{"formula": "CeTi", "sg": "R-3m", "case": "using the CeHf cell parameters", "xc": "TPSS", "density of states N(E) averaged over approximately EF ± 0.2 eV [states/eV per atom]": 2.901, "average vF [10⁵ m/s]": 1.964}
{"formula": "α-AuTi3", "xc": "PBEsol", "density of states N(E) averaged over approximately EF ± 0.2 eV [states/eV per atom]": 1.568, "VRH shear modulus G [GPa]": 27.25, "isotropic Young's modulus in the Voigt–Reuss–Hill (VRH) scheme [GPa]": 77.02, "elastic tensor component C11 [GPa]": 180.8, "elastic tensor component C12 [GPa]": 131.3, "elastic tensor component C44 [GPa]": 29.05}
{"formula": "WMoO6", "sg": "P4/mmm", "case": "at a pressure of 2.5 GPa", "xc": "PBE", "density of states N(E) averaged over approximately EF ± 0.2 eV [states/eV per atom]": 0.118}
{"formula": "ZrNbO4", "sg": "P-4m2", "xc": "LDA", "density of states N(E) averaged over approximately EF ± 0.2 eV [states/eV per atom]": 0.606}
{"formula": "ScTiC2", "sg": "R-3m", "case": "under uniaxial strain of +2% in the [0001] direction", "xc": "RPBE", "density of states N(E) averaged over approximately EF ± 0.2 eV [states/eV per atom]": 0.427, "average vF [10⁵ m/s]": 5.612}
{"formula": "TiMoN2", "sg": "P3m1", "xc": "r2SCAN", "density of states N(E) averaged over approximately EF ± 0.2 eV [states/eV per atom]": 0.394, "average vF [10⁵ m/s]": 2.497}
{"formula": "PbZnTe2", "sg": "R-3m", "case": "at a pressure of 3 GPa", "xc": "PBE", "density of states N(E) averaged over approximately EF ± 0.2 eV [states/eV per atom]": 0.199, "average vF [10⁵ m/s]": 6.122}
{"formula": "Fe6GeSi", "sg": "P4/mmm", "case": "+2% (001) biaxial strain", "xc": "PBE", "density of states N(E) averaged over approximately EF ± 0.2 eV [states/eV per atom]": 0.752, "spin polarization ratio near the Fermi energy [%]": -59.22, "largest single-site spin moment (m_max) [μB]": 2.275, "E_strain [meV per atom]": 3.368, "mean biaxial stress (tension positive) [GPa]": 1.995}
{"formula": "Co2Ag3Cu", "sg": "P2/m", "case": "at a pressure of 4.5 GPa", "xc": "PBEsol", "density of states N(E) averaged over approximately EF ± 0.2 eV [states/eV per atom]": 0.919, "spin polarization ratio near the Fermi energy [%]": -67.39, "largest single-site spin moment (m_max) [μB]": 1.682}
{"formula": "L10 NiMn", "sg": "P4/mmm", "xc": "r2SCAN+rVV10", "density of states N(E) averaged over approximately EF ± 0.2 eV [states/eV per atom]": 0.479, "average vF [10⁵ m/s]": 4.452, "spin polarization ratio near the Fermi energy [%]": -33.41, "largest single-site spin moment (m_max) [μB]": 3.835}
{"formula": "TiNbMo2", "sg": "Imm2", "case": "+0.8% (001) biaxial strain", "xc": "PBEsol", "density of states N(E) averaged over approximately EF ± 0.2 eV [states/eV per atom]": 0.888, "E_strain [meV per atom]": 1.651, "mean biaxial stress (tension positive) [GPa]": 2.205}
{"formula": "MoCd6", "sg": "Fm-3m", "xc": "TPSS", "remark": "doubtful", "density of states N(E) averaged over approximately EF ± 0.2 eV [states/eV per atom]": 0.453, "spin polarization ratio near the Fermi energy [%]": -49.33}
{"formula": "Li2PbNAs", "sg": "P4/mmm", "xc": "PBE+D3(BJ)", "density of states N(E) averaged over approximately EF ± 0.2 eV [states/eV per atom]": 0.514}
{"formula": "ZrNb3C2N2", "sg": "Pm", "case": "using the TaNb3C2N2 cell parameters", "xc": "PBEsol", "density of states N(E) averaged over approximately EF ± 0.2 eV [states/eV per atom]": 0.516}
{"formula": "MnPtCoNi5", "sg": "Pmmm", "xc": "LDA", "density of states N(E) averaged over approximately EF ± 0.2 eV [states/eV per atom]": 1.454, "spin polarization ratio near the Fermi energy [%]": -25.13, "largest single-site spin moment (m_max) [μB]": 2.856}
{"formula": "Pt2CuAl", "sg": "P4/mmm", "case": "+1% (100) biaxial strain", "xc": "r2SCAN", "density of states N(E) averaged over approximately EF ± 0.2 eV [states/eV per atom]": 0.203, "average vF [10⁵ m/s]": 6.089}
{"formula": "BaBSiH", "sg": "P3m1", "xc": "PBEsol", "density of states N(E) averaged over approximately EF ± 0.2 eV [states/eV per atom]": 0.096}
{"formula": "CuAlO2 (copper aluminum dioxide)", "sg": "I-42d", "xc": "PBE", "remark": "doubtful", "density of states N(E) averaged over approximately EF ± 0.2 eV [states/eV per atom]": 0.068}
{"formula": "PtSTe", "sg": "P-6m2", "xc": "rSCAN", "density of states N(E) averaged over approximately EF ± 0.2 eV [states/eV per atom]": 0.531}
{"formula": "CaCu5-type SrCu5", "case": "biaxially strained by -3% in the (0001) plane, cell otherwise fixed", "xc": "PBEsol", "density of states N(E) averaged over approximately EF ± 0.2 eV [states/eV per atom]": 0.483, "E_strain [meV per atom]": 18.22, "mean biaxial stress (tension positive) [GPa]": -6.626}
{"formula": "GaVGe2", "sg": "R3m", "case": "at 1 GPa", "xc": "PBE+D3(BJ)", "density of states N(E) averaged over approximately EF ± 0.2 eV [states/eV per atom]": 0.694, "average vF [10⁵ m/s]": 4.344}
{"formula": "Ti2CH", "sg": "R-3m", "case": "using the Hf2CH cell parameters", "xc": "PBEsol", "density of states N(E) averaged over approximately EF ± 0.2 eV [states/eV per atom]": 0.614, "average vF [10⁵ m/s]": 3.034}
{"formula": "CoPt2NiSi4", "sg": "Pm", "xc": "PBE", "density of states N(E) averaged over approximately EF ± 0.2 eV [states/eV per atom]": 0.287}
{"formula": "HgSiBi2", "sg": "P3m1", "case": "on the lattice of CdSiBi2", "xc": "PBE", "density of states N(E) averaged over approximately EF ± 0.2 eV [states/eV per atom]": 0.516, "average vF [10⁵ m/s]": 4.596}
{"formula": "FePtAs", "sg": "P-62m", "case": "biaxially strained by -3.6% in the (0001) plane, cell otherwise fixed", "xc": "PBE", "density of states N(E) averaged over approximately EF ± 0.2 eV [states/eV per atom]": 1.179, "spin polarization ratio near the Fermi energy [%]": -58.87, "largest single-site spin moment (m_max) [μB]": 2.466, "mean biaxial stress (tension positive) [GPa]": -14.48}
{"formula": "HfNb2TiC4", "sg": "C2/m", "case": "-1.5% biaxial strain in the (100) plane", "xc": "PBEsol", "density of states N(E) averaged over approximately EF ± 0.2 eV [states/eV per atom]": 0.319, "E_strain [meV per atom]": 9.594, "mean biaxial stress (tension positive) [GPa]": -9.256}
{"formula": "V2WNb2C5", "sg": "R-3m", "case": "+2% biaxial strain in the (0001) plane", "xc": "LDA", "density of states N(E) averaged over approximately EF ± 0.2 eV [states/eV per atom]": 0.519}
{"formula": "HfWSi2", "sg": "Pmmm", "case": "at 3 GPa", "xc": "r2SCAN", "density of states N(E) averaged over approximately EF ± 0.2 eV [states/eV per atom]": 0.497, "average vF [10⁵ m/s]": 5.720}
{"formula": "Ir2B3", "sg": "C2/m", "xc": "RPBE", "density of states N(E) averaged over approximately EF ± 0.2 eV [states/eV per atom]": 0.308}
{"formula": "TiGeSi", "sg": "F222", "case": "+0.5% (001) biaxial strain", "xc": "PBEsol", "density of states N(E) averaged over approximately EF ± 0.2 eV [states/eV per atom]": 0.358, "E_strain [meV per atom]": 0.495, "mean biaxial stress (tension positive) [GPa]": 1.408}
{"formula": "ZrS", "sg": "P4/nmm", "case": "-1.5% biaxial strain in the (001) plane", "xc": "PBEsol", "density of states N(E) averaged over approximately EF ± 0.2 eV [states/eV per atom]": 0.653}
{"formula": "MgIn3", "sg": "Pm-3m", "xc": "PBEsol", "density of states N(E) averaged over approximately EF ± 0.2 eV [states/eV per atom]": 0.387, "average vF [10⁵ m/s]": 12.92}